DFT results

Mg3PbO4 (space group I4mm, tetragonal) by PBE+D3(BJ) => mean electronic dielectric constant ε∞ 3.892, directionally averaged long-wavelength refractive index 1.973, Δn (ne − no) 0.030
γ-MgAgSb(110) slab, 6.9 Å film by PBEsol => D(E) averaged from about 0.2 eV below to about 0.2 eV above EF 0.232 states/eV per atom